Simulation summary

CuNiMnO₄ (copper nickel manganese oxide) (Imma, #74)
functional: HSE06
κ-weighted median phonon MFP (HSE06, BTE, 300 K): 26.6 nm
τ_4ph⁻¹/τ_tot⁻¹ for heat-carrying phonons at room temperature (HSE06, Boltzmann equation): 10.6 %
HSE06 gain in phonon thermal conductivity at room temperature on removing isotope scattering: 0.46 %

CoAs₂O₆ (P-31m, #162)
functional: HSE06
κ-weighted median phonon MFP (HSE06, BTE, 300 K): 41.1 nm
τ_4ph⁻¹/τ_tot⁻¹ for heat-carrying phonons at room temperature (HSE06, Boltzmann equation): 6.1 %
ratio of polycrystalline to single-crystal lattice thermal conductivity for 50 nm grains at room temperature in HSE06: 50.7 %

InV3O8 (P1)
functional: HSE06
κ-weighted median phonon MFP (HSE06, BTE, 300 K): 21.7 nm
τ_4ph⁻¹/τ_tot⁻¹ for heat-carrying phonons at room temperature (HSE06, Boltzmann equation): 7.0 %

Mg₂VO₃ (magnesium vanadium oxide) (P-3m1, #164)
functional: HSE06
κ-weighted median phonon MFP (HSE06, BTE, 300 K): 25.8 nm
τ_4ph⁻¹/τ_tot⁻¹ for heat-carrying phonons at room temperature (HSE06, Boltzmann equation): 7.2 %
ratio of polycrystalline to single-crystal lattice thermal conductivity for 50 nm grains at room temperature in HSE06: 55.3 %

PbCuF₆ (lead copper fluoride) (P-1, #2)
functional: HSE06
κ-weighted median phonon MFP (HSE06, BTE, 300 K): 11.5 nm
τ_4ph⁻¹/τ_tot⁻¹ for heat-carrying phonons at room temperature (HSE06, Boltzmann equation): 18.0 %

Mn2TiO6 (P-31m)
functional: HSE06
κ-weighted median phonon MFP (HSE06, BTE, 300 K): 20.3 nm
τ_4ph⁻¹/τ_tot⁻¹ for heat-carrying phonons at room temperature (HSE06, Boltzmann equation): 8.0 %

Bi2CuFeO6 (R3)
functional: HSE06
κ-weighted median phonon MFP (HSE06, BTE, 300 K): 35.9 nm
τ_4ph⁻¹/τ_tot⁻¹ for heat-carrying phonons at room temperature (HSE06, Boltzmann equation): 11.6 %

Li2MnV(PO4)2F2 (P-1)
functional: HSE06
κ-weighted median phonon MFP (HSE06, BTE, 300 K): 9.4 nm
τ_4ph⁻¹/τ_tot⁻¹ for heat-carrying phonons at room temperature (HSE06, Boltzmann equation): 19.5 %

Ba3MoN3 (P63/m)
functional: HSE06
κ-weighted median phonon MFP (HSE06, BTE, 300 K): 40.0 nm
τ_4ph⁻¹/τ_tot⁻¹ for heat-carrying phonons at room temperature (HSE06, Boltzmann equation): 11.1 %

BiNiO(AsO4) (P-1)
functional: HSE06
κ-weighted median phonon MFP (HSE06, BTE, 300 K): 47.6 nm
τ_4ph⁻¹/τ_tot⁻¹ for heat-carrying phonons at room temperature (HSE06, Boltzmann equation): 5.9 %
HSE06 gain in phonon thermal conductivity at room temperature on removing isotope scattering: 0.17 %

Ga₂V₃O₈ (gallium vanadium oxide) (C2/c, #15)
functional: HSE06
κ-weighted median phonon MFP (HSE06, BTE, 300 K): 140.3 nm
τ_4ph⁻¹/τ_tot⁻¹ for heat-carrying phonons at room temperature (HSE06, Boltzmann equation): 2.7 %
HSE06 gain in phonon thermal conductivity at room temperature on removing isotope scattering: 0.47 %

Y₂Be₂GeO₇ (P-42₁m, #113)
functional: HSE06
κ-weighted median phonon MFP (HSE06, BTE, 300 K): 56.0 nm
isotopically pure mean κL at room temperature (HSE06, BTE): 4.71 W/(m K)
τ_4ph⁻¹/τ_tot⁻¹ for heat-carrying phonons at room temperature (HSE06, Boltzmann equation): 7.0 %

CuGeAsTe (R3m)
functional: HSE06
κ-weighted median phonon MFP (HSE06, BTE, 300 K): 60.1 nm
τ_4ph⁻¹/τ_tot⁻¹ for heat-carrying phonons at room temperature (HSE06, Boltzmann equation): 12.1 %

Al₄SnO₇ (aluminum tin oxide) (Pmn2₁, #31)
functional: HSE06
κ-weighted median phonon MFP (HSE06, BTE, 300 K): 81.7 nm
τ_4ph⁻¹/τ_tot⁻¹ for heat-carrying phonons at room temperature (HSE06, Boltzmann equation): 10.3 %

Bi₂NiO₆ (bismuth nickel oxide) (P4₂/mnm, #136)
functional: HSE06
κ-weighted median phonon MFP (HSE06, BTE, 300 K): 56.6 nm
τ_4ph⁻¹/τ_tot⁻¹ for heat-carrying phonons at room temperature (HSE06, Boltzmann equation): 4.7 %
HSE06 gain in phonon thermal conductivity at room temperature on removing isotope scattering: 0.43 %

ilmenite-type manganese metastannate
functional: HSE06
κ-weighted median phonon MFP (HSE06, BTE, 300 K): 56.4 nm
τ_4ph⁻¹/τ_tot⁻¹ for heat-carrying phonons at room temperature (HSE06, Boltzmann equation): 7.7 %

Ni₂Mn₃O₈ (nickel manganese oxide) (C2/m, #12)
functional: HSE06
κ-weighted median phonon MFP (HSE06, BTE, 300 K): 106.7 nm
τ_4ph⁻¹/τ_tot⁻¹ for heat-carrying phonons at room temperature (HSE06, Boltzmann equation): 3.2 %

La₄Sn₃ intermetallic (I-43d, #220)
functional: HSE06
κ-weighted median phonon MFP (HSE06, BTE, 300 K): 17.5 nm
τ_4ph⁻¹/τ_tot⁻¹ for heat-carrying phonons at room temperature (HSE06, Boltzmann equation): 7.6 %

NiSO4 (Cmcm)
functional: HSE06
κ-weighted median phonon MFP (HSE06, BTE, 300 K): 19.8 nm
τ_4ph⁻¹/τ_tot⁻¹ for heat-carrying phonons at room temperature (HSE06, Boltzmann equation): 9.0 %

LaGdO2 (R-3m)
functional: HSE06
κ-weighted median phonon MFP (HSE06, BTE, 300 K): 79.1 nm
τ_4ph⁻¹/τ_tot⁻¹ for heat-carrying phonons at room temperature (HSE06, Boltzmann equation): 20.5 %

GeV₃O₉ (Cc, #9)
functional: HSE06
κ-weighted median phonon MFP (HSE06, BTE, 300 K): 7.6 nm
τ_4ph⁻¹/τ_tot⁻¹ for heat-carrying phonons at room temperature (HSE06, Boltzmann equation): 34.0 %
HSE06 gain in phonon thermal conductivity at room temperature on removing isotope scattering: 0.07 %

AgNi2TeO6 (P1)
functional: HSE06
κ-weighted median phonon MFP (HSE06, BTE, 300 K): 40.7 nm
τ_4ph⁻¹/τ_tot⁻¹ for heat-carrying phonons at room temperature (HSE06, Boltzmann equation): 9.4 %

Y₄CuTe₃ (yttrium copper telluride) (Cmmm, #65)
functional: HSE06
κ-weighted median phonon MFP (HSE06, BTE, 300 K): 18.2 nm
τ_4ph⁻¹/τ_tot⁻¹ for heat-carrying phonons at room temperature (HSE06, Boltzmann equation): 13.6 %

Ni₂AuTeO₆ (P1, #1)
functional: HSE06
κ-weighted median phonon MFP (HSE06, BTE, 300 K): 51.7 nm
τ_4ph⁻¹/τ_tot⁻¹ for heat-carrying phonons at room temperature (HSE06, Boltzmann equation): 9.2 %

Gd₃GaO₆ (gadolinium gallium oxide) (Cmc2₁, #36)
functional: HSE06
κ-weighted median phonon MFP (HSE06, BTE, 300 K): 48.8 nm
τ_4ph⁻¹/τ_tot⁻¹ for heat-carrying phonons at room temperature (HSE06, Boltzmann equation): 6.9 %

Ho₅CuS₄ (holmium copper sulfide) (C2/m, #12)
functional: HSE06
κ-weighted median phonon MFP (HSE06, BTE, 300 K): 95.9 nm
τ_4ph⁻¹/τ_tot⁻¹ for heat-carrying phonons at room temperature (HSE06, Boltzmann equation): 15.7 %

Tm₂PtN₂ (thulium platinum nitride) (I4/mmm, #139)
functional: HSE06
κ-weighted median phonon MFP (HSE06, BTE, 300 K): 29.7 nm
τ_4ph⁻¹/τ_tot⁻¹ for heat-carrying phonons at room temperature (HSE06, Boltzmann equation): 10.0 %

Cd₂Sn₂As₃P (C2, #5)
functional: HSE06
κ-weighted median phonon MFP (HSE06, BTE, 300 K): 298.3 nm
τ_4ph⁻¹/τ_tot⁻¹ for heat-carrying phonons at room temperature (HSE06, Boltzmann equation): 15.8 %